Simulation summary

Formula & Symmetry & System & Method & Remark & Result \\
\hline
diamond cubic Si & Fd-3m & interstitial Fe next to interstitial H, charge +2, Cs symmetry & RPBE at r²SCAN's lattice & further local modes may be missing & mean H–Si distance over 2 neighbors of the defect H atom in a 64-site cell with one k-point 1.601 Å \\
β-silicon nitride & P6$_3$/m & interstitial H neighboring a N vacancy defect, charge state +2, Cs symmetry & HSE06 at r²SCAN's lattice & - & mean H–Si distance (defect H to 2 Si neighbours) 1.767 Å \\
4H-silicon carbide & - & interstitial H neighboring a N dopant on a C site, 4H polytype, charge state 0, point group Cs & RPBE at r²SCAN's lattice & - & mean H–Si distance (defect H to 2 Si neighbours) 1.682 Å; mean N–Si distance (defect N to 2 Si neighbours) 1.852 Å \\